Computed values

gaseous GeMe3(dmp)⁺, doublet, rearranged, cation of: (3-dimethylaminopropyl)trimethylgermane / ωB97X-D3(BJ) / shortest Ge-C distance 1.931 Å / Ge-N distance 2.024 Å